Calculated properties

Al on Hf's site (3.4 Å into the monoclinic HfO2(010) from the electrode's outer plane; nearest its centre are Al at 0.0 Å, O at 1.8 Å and O at 1.8 Å) in a stack of TiN(001)/m-HfO2(010)/TiN(001) stack with 7.5 extra O atoms per nm² was studied in PBEsol on r²SCAN geometries (remark: atoms' shifts narrowly missed their lab check; one small model of the interface), where its initial-state Ti 2p binding energy shift due to the defect, for a single atom 3.0 Å from the defect centre equals 0.02 eV, its defect-induced Hf 4f XPS binding energy shift in the initial-state approximation for the one atom of the lower-valued of 2 types located 3.1 Å from the center of the defect equals -0.06 eV, its change in Hf 4f binding energy on introducing the defect (initial-state model, single atom, higher in value of 2 kinds of site 3.1 Å from the defect centre) equals 0.10 eV, its initial-state O 1s binding energy shift due to the defect, for a single atom 3.2 Å from the defect centre equals -0.32 eV, its defect-induced O 1s XPS binding energy shift in the initial-state approximation for the one atom of the lower-valued of 2 types located 3.4 Å from the center of the defect equals -0.43 eV and its change in O 1s binding energy on introducing the defect (initial-state model, single atom, higher in value of 2 kinds of site 3.4 Å from the defect centre) equals -0.01 eV. C on O's site (2.1 Å into the amorphous HfO2 from the electrode's outer plane; nearest its centre are C at 0.0 Å, Ti at 1.9 Å and Hf at 2.0 Å) in a stack of TiN(001)/a-HfO2/a-SiO2/TiN(001) with 1.7 nm⁻² of excess O was studied in PBEsol on r²SCAN geometries (remark: atoms' shifts narrowly missed their lab check; one small model of the interface; includes a wider rearrangement of the stack), where its initial-state Ti 2p binding energy shift due to the defect, for a single atom 1.9 Å from the defect centre equals -0.89 eV, its initial-state Hf 4f binding energy shift due to the defect, for a single atom 2.0 Å from the defect centre equals -0.69 eV, its initial-state Hf 4f binding energy shift due to the defect, for a single atom 2.1 Å from the defect centre equals -0.48 eV, its defect-induced O 1s XPS binding energy shift in the initial-state approximation for the one atom of the lower-valued of 2 types located 2.8 Å from the center of the defect equals -0.19 eV, its change in O 1s binding energy on introducing the defect (initial-state model, single atom, higher in value of 2 kinds of site 2.8 Å from the defect centre) equals -0.04 eV and its defect-induced N 1s XPS binding energy shift in the initial-state approximation for the one atom of the lower-valued of 2 types located 2.9 Å from the center of the defect equals -0.18 eV. Within PBEsol on r²SCAN geometries, N on O's site (1.4 Å outside the electrode's outer plane that the polarization points away from; nearest its centre are N at 0.0 Å, Ti at 2.1 Å and Ti at 2.1 Å) in a stack of TiN(111)/orthorhombic Hf0.5Zr0.5O2/TiN(111) stack (remark: atoms' shifts narrowly missed their lab check; one small model of the interface; the stack's own moments are left out) is found to have an initial-state Ti 2p binding energy shift due to the defect, for a single atom 3.7 Å from the defect centre of 0.02 eV. Within PBEsol on r²SCAN geometries, O on N's site (in the electrode's outer plane; nearest its centre are O at 0.0 Å, Ti at 2.1 Å and Ti at 2.2 Å) in a stack of TiN(001)–amorphous Al2O3–TiN(001) junction with O added at an areal density of 5.2 nm⁻² (remark: atoms' shifts narrowly missed their lab check; one small model of the interface; the stack has a lower, rebuilt form) is found to have an initial-state Ti 2p binding energy shift due to the defect, for a single atom 2.1 Å from the defect centre of 0.10 eV, a defect-induced initial-state Ti 2p binding-energy shift averaged over 3 atoms 2.2 Å from the defect center of 0.12 eV, an initial-state Ti 2p binding energy shift due to the defect, for a single atom 2.3 Å from the defect centre of 0.06 eV, a defect-induced initial-state N 1s binding-energy shift averaged over 4 atoms 2.9 Å from the defect center of 0.05 eV, an initial-state O 1s binding energy shift due to the defect, for a single atom 2.9 Å from the defect centre of 0.04 eV and a defect-induced initial-state O 1s binding-energy shift averaged over 2 atoms 3.0 Å from the defect center of 0.08 eV.